First-principles data

With r2SCAN, we obtain for Cu replacing Zn (Cu_Zn) in ZnO (defect charge +1, spin magnetic moment 2 μB) a Cu displacement from the ideal lattice site of 0.06 Å.